First-principles data

gas-phase reaction BiCl2(NH2) → BiCl2 + NH2 by PBE0-D3(BJ) -> Bi-N distance to the leaving ligand in the reactant 2.105 Å, total Wiberg-Mayer bond order to the leaving ligand 0.93, relaxed force constant of the bond that breaks 236 N/m, Bader charge on the leaving ligand in the reactant -0.43 e, electronic dissociation energy to unrelaxed fragments 264 kJ/mol
gas-phase reaction BiH2(NCO) → BiH2 + NCO by PBE0-D3(BJ) -> Bi-N distance to the leaving ligand in the reactant 2.141 Å, total Wiberg-Mayer bond order to the leaving ligand 0.71, relaxed force constant of the bond that breaks 210 N/m, Bader charge on the leaving ligand in the reactant -0.62 e, electronic dissociation energy to unrelaxed fragments 300 kJ/mol
gas-phase reaction Bi(NEtMe)3 → Bi(NEtMe)2 + NEtMe by PBE0-D3(BJ) -> Bi-N distance to the leaving ligand in the reactant 2.137 Å, total Wiberg-Mayer bond order to the leaving ligand 0.81, relaxed force constant of the bond that breaks 207 N/m, Bader charge on the leaving ligand in the reactant -0.50 e, electronic dissociation energy to unrelaxed fragments 212 kJ/mol